## BAs (F-43m) at 6.25% Si occupancy of the B site (2.3×10²¹ Si atoms per cm³), periodic dopants in the neutral charge state, lattice vectors of the r2SCAN-relaxed undoped host, spin-orbit effects omitted
TASK on r²SCAN geometries results
remark: the same calculation in HSE06 missed its lab check
calculated change in E<sub>g</sub> on adding as many electrons to the undoped host in jellium: -0.039 eV
conductivity effective mass of the undoped host with an equal electron concentration in jellium: 0.386 m_0
bare free-carrier plasmon energy of the impurity-free host with the same number of added electrons in jellium: 2.85 eV

## BP (F-43m) at 3.12% Be occupancy of the B site (1.3×10²¹ Be atoms per cm³), periodic dopants in the neutral charge state, lattice vectors of the r2SCAN-relaxed undoped host, spin-orbit effects omitted
LAK on r²SCAN geometries results
remark: the same calculation in HSE06 missed its lab check
calculated bandgap shift of the undoped host with the same number of holes and a uniform compensating background: 0.021 eV
optical effective mass m*<sub>opt</sub> of the dopant-free host with as many holes and a uniform neutralizing background: 0.420 m_0
unscreened plasma energy of the pristine host with as many holes and a uniform compensating background charge: 2.10 eV

## Be-doped BP (F-43m, 6.7×10²⁰ cm⁻³, 1.56% of B sites substituted), periodic dopants in the neutral charge state, lattice vectors of the r2SCAN-relaxed undoped host, spin-orbit effects omitted
r2SCAN results
remark: the same calculation in HSE06 missed its lab check
calculated bandgap shift of the undoped host with the same number of holes and a uniform compensating background: 0.010 eV
optical effective mass m*<sub>opt</sub> of the dopant-free host with as many holes and a uniform neutralizing background: 0.395 m_0
unscreened plasma energy of the pristine host with as many holes and a uniform compensating background charge: 1.53 eV

## Zn<sub>2</sub>SnO<sub>4</sub> (P<sub>4122</sub>):Ce_Zn 6.25%, 1.5×10²¹ cm⁻³, charge-neutral periodic doping, site bonded to 4 oxygen atoms, cell fixed to the undoped r2SCAN lattice, dopant site symmetry 2, no spin-orbit interaction
HSE06 on r²SCAN geometries results
remark: this method missed its lab check
calculated change in E<sub>g</sub> on adding as many electrons to the undoped host in jellium: -0.165 eV
optical gap widening in a charged cell of the undoped host with as many extra electrons and a uniform positive background: 1.274 eV
conductivity effective mass of the undoped host with an equal electron concentration in jellium: 0.440 m_0
bare free-carrier plasmon energy of the impurity-free host with the same number of added electrons in jellium: 2.20 eV

## Cl-doped ZnSe (F-43m, 3.4×10²⁰ cm⁻³, 1.56% of Se sites substituted), periodic dopants in the neutral charge state, lattice vectors of the r2SCAN-relaxed undoped host, spin-orbit effects omitted
TASK on r²SCAN geometries results
remark: the same calculation in HSE06 missed its lab check
calculated change in E<sub>g</sub> on adding as many electrons to the undoped host in jellium: -0.018 eV
optical gap widening in a charged cell of the undoped host with as many extra electrons and a uniform positive background: 0.831 eV
conductivity effective mass of the undoped host with an equal electron concentration in jellium: 0.320 m_0
bare free-carrier plasmon energy of the impurity-free host with the same number of added electrons in jellium: 1.22 eV

## Tl-doped Si<sub>3</sub>Ge (P-4m2, 1.5×10²¹ cm⁻³, 4.17% of Si sites substituted), ordered alloy host, neutral dopants in a periodic supercell, site with 2 Si and 2 Ge neighbors, lattice fixed at undoped r2SCAN values, C<sub>2v</sub> site, without spin-orbit coupling
LAK on r²SCAN geometries results
remark: the same calculation in HSE06 missed its lab check; another form is close in energy, and other methods may prefer it
calculated bandgap shift of the undoped host with the same number of holes and a uniform compensating background: 0.030 eV
optical effective mass m*<sub>opt</sub> of the dopant-free host with as many holes and a uniform neutralizing background: 0.391 m_0
unscreened plasma energy of the pristine host with as many holes and a uniform compensating background charge: 2.31 eV

## InSb (F-43m) with Sn on 3.12% of the Sb sites (4.5×10²⁰ cm⁻³), periodic array of neutral dopants, at the undoped r2SCAN+rVV10 lattice, no spin-orbit coupling
LAK on r²SCAN geometries results
remark: the same calculation in HSE06 missed its lab check
calculated bandgap shift of the undoped host with the same number of holes and a uniform compensating background: -0.002 eV
optical bandgap increase of the undoped host with as many holes in a homogeneous neutralizing background: 0.397 eV
optical effective mass m*<sub>opt</sub> of the dopant-free host with as many holes and a uniform neutralizing background: 0.381 m_0
unscreened plasma energy of the pristine host with as many holes and a uniform compensating background charge: 1.28 eV

## BP (F-43m) at 3.12% C occupancy of the B site (1.3×10²¹ C atoms per cm³), periodic dopants in the neutral charge state, lattice vectors of the r2SCAN-relaxed undoped host, spin-orbit effects omitted
TASK on r²SCAN geometries results
remark: the same calculation in HSE06 missed its lab check
calculated change in E<sub>g</sub> on adding as many electrons to the undoped host in jellium: -0.019 eV
conductivity effective mass of the undoped host with an equal electron concentration in jellium: 0.386 m_0
bare free-carrier plasmon energy of the impurity-free host with the same number of added electrons in jellium: 2.19 eV

## BAs (F-43m) with Te on 1.56% of the As sites (5.7×10²⁰ cm⁻³), periodic array of neutral dopants, at the undoped r2SCAN lattice, no spin-orbit coupling
LAK on r²SCAN geometries results
remark: the same calculation in HSE06 missed its lab check
calculated change in E<sub>g</sub> on adding as many electrons to the undoped host in jellium: -0.004 eV
conductivity effective mass of the undoped host with an equal electron concentration in jellium: 0.335 m_0
bare free-carrier plasmon energy of the impurity-free host with the same number of added electrons in jellium: 1.53 eV

## Si-doped AlP (F-43m, 3.8×10²⁰ cm⁻³, 1.56% of Al sites substituted), periodic dopants in the neutral charge state, lattice vectors of the r2SCAN-relaxed undoped host, spin-orbit effects omitted
LAK on r²SCAN geometries results
remark: the same calculation in HSE06 missed its lab check
calculated change in E<sub>g</sub> on adding as many electrons to the undoped host in jellium: -0.001 eV
conductivity effective mass of the undoped host with an equal electron concentration in jellium: 0.419 m_0
bare free-carrier plasmon energy of the impurity-free host with the same number of added electrons in jellium: 1.12 eV

## Hg-doped InP (F-43m, 6.1×10²⁰ cm⁻³, 3.12% of In sites substituted), periodically arranged neutral impurities, cell dimensions from r2SCAN+rVV10 for the undoped crystal, no spin-orbit interaction
TASK on r²SCAN geometries results
remark: the same calculation in HSE06 missed its lab check
calculated bandgap shift of the undoped host with the same number of holes and a uniform compensating background: 0.015 eV
optical bandgap increase of the undoped host with as many holes in a homogeneous neutralizing background: 0.343 eV
optical effective mass m*<sub>opt</sub> of the dopant-free host with as many holes and a uniform neutralizing background: 0.500 m_0
unscreened plasma energy of the pristine host with as many holes and a uniform compensating background charge: 1.30 eV

## InGaZnO4 (R3m) with Si on 4% of the Ga sites (4.9×10²⁰ cm⁻³), crystal with Ga and Zn in separate layers, periodic array of neutral dopants, at the undoped r2SCAN lattice, no spin-orbit coupling
LAK on r²SCAN geometries results
remark: the same calculation in HSE06 missed its lab check
calculated change in E<sub>g</sub> on adding as many electrons to the undoped host in jellium: 0.006 eV
optical gap widening in a charged cell of the undoped host with as many extra electrons and a uniform positive background: 0.773 eV
conductivity effective mass of the undoped host with an equal electron concentration in jellium: 0.359 m_0
bare free-carrier plasmon energy of the impurity-free host with the same number of added electrons in jellium: 1.37 eV

## AlP (F-43m) with Te on 3.12% of the P sites (7.6×10²⁰ cm⁻³), periodic array of neutral dopants, at the undoped r2SCAN lattice, no spin-orbit coupling
HSE06 on r²SCAN geometries results
remark: this method missed its lab check
calculated change in E<sub>g</sub> on adding as many electrons to the undoped host in jellium: -0.039 eV
conductivity effective mass of the undoped host with an equal electron concentration in jellium: 0.403 m_0
bare free-carrier plasmon energy of the impurity-free host with the same number of added electrons in jellium: 1.61 eV

## GaSb (F-43m) at 6.25% Mg occupancy of the Ga site (1.1×10²¹ Mg atoms per cm³), periodically arranged neutral impurities, cell dimensions from r2SCAN+rVV10 for the undoped crystal, no spin-orbit interaction
TASK on r²SCAN geometries results
remark: the same calculation in HSE06 missed its lab check
calculated bandgap shift of the undoped host with the same number of holes and a uniform compensating background: 0.002 eV
optical bandgap increase of the undoped host with as many holes in a homogeneous neutralizing background: 0.732 eV
optical effective mass m*<sub>opt</sub> of the dopant-free host with as many holes and a uniform neutralizing background: 0.336 m_0
unscreened plasma energy of the pristine host with as many holes and a uniform compensating background charge: 2.12 eV

## 2H-MoSe2 (P63/mmc) with I on 6.25% of the Se sites (2.0×10²¹ cm⁻³), bulk layered crystal, periodic array of neutral dopants, at the undoped r2SCAN+rVV10 lattice, no spin-orbit coupling
r²SCAN on r²SCAN+rVV10 geometries results
remark: the same calculation in HSE06 missed its lab check
calculated change in E<sub>g</sub> on adding as many electrons to the undoped host in jellium: -0.010 eV

## In:MgZnO<sub>2</sub> (Pmc2₁) at [In] = 6.6×10²⁰ cm⁻³, i.e. 3.12% of the Mg sites, neutral dopants arranged periodically in an ordered alloy, fixed undoped r2SCAN cell, without spin-orbit interaction
r2SCAN results
remark: the same calculation in HSE06 missed its lab check
calculated change in E<sub>g</sub> on adding as many electrons to the undoped host in jellium: -0.014 eV
optical gap widening in a charged cell of the undoped host with as many extra electrons and a uniform positive background: 0.747 eV
conductivity effective mass of the undoped host with an equal electron concentration in jellium: 0.438 m_0
bare free-carrier plasmon energy of the impurity-free host with the same number of added electrons in jellium: 1.44 eV